First-principles data

| formula | system | functional | remark | energy per unit area to cleave the Cu just behind its interfacial layer [J/m^2] |
|---|---|---|---|---|
| coincidence interface of Cu(111) with Ru(0001) | domain matching at 13:12 surface unit cells, 16.1° twist, Ru carrying strains of -2.7% and -2.7% | r2SCAN | not checked against measurements; an idealized interface | 3.22 |
| coincidence interface of Cu(111) with bcc Ta(110) | domain matching at 14:10 surface unit cells, 10.2° twist, Ta carrying strains of 3.1% and -2.7% | PBEsol | not checked against measurements; an idealized interface | 3.21 |
| the coincidence interface of Cu(111) with two sheets of 2H-MoS2 | matched at 19:12 surface cells, rotated by 6.6°, MoS2 strained by -0.2% and -0.2% | RPBE+D4 | not checked against measurements; an idealized interface | 4.47 |
| coincidence interface of Cu(111) with Si-terminated 3C-SiC(111) | 13:9 coincidence cell, rotation angle 13.9°, SiC strained by -1.4% and -1.4% | r2SCAN+rVV10 | not checked against measurements; an idealized interface | 3.52 |
| coincidence interface of Cu(111) with Ta-terminated rock-salt TaN(111) | 13:9 coincidence cell, rotation angle 13.9°, TaN strained by -2.3% and -2.3% | r2SCAN+rVV10 | not checked against measurements; an idealized interface; the partner has distorted | 3.52 |
| coincidence interface of Cu(111) with Ti(0001) | domain matching at 4:3 surface unit cells, 30° twist, Ti carrying strains of -0.6% and -0.6% | r2SCAN+rVV10 | not checked against measurements; an idealized interface | 3.50 |
| coincidence interface of Cu(111) with O-terminated α-quartz SiO2(0001) | 4:1 coincidence cell, rotation angle 0°, SiO2 strained by 2.8% and 2.8% | PBEsol | not checked against measurements; an idealized interface; the bare oxygen-rich face may have a lower form; the clean interface may be only metastable | 3.32 |
| the coincidence interface of Cu(001) with TiN(001) | matched at 13:9 surface cells, rotated by 33.7°, TiN strained by 1.5% and 1.5% | r2SCAN+rVV10 | not checked against measurements; an idealized interface | 3.42 |